DFT results

Crystal	Symmetry	Case	Method	Average DOS within approximately ±0.2 eV of the Fermi level [states/eV per atom]	Fermi velocity averaged over the Fermi surface [10⁵ m/s]	Unscreened plasma energy averaged over polarisation directions [eV]	ab-plane unscreened plasma frequency [eV]	c-axis unscreened plasma energy [eV]	ρ × λ (directional average) [10⁻¹⁶ Ω m²]
PtCu3	Pm-3m	+1.5% biaxial strain in the (111) plane	DFT-PBEsol	0.461	5.296	6.556	6.372	6.909	9.082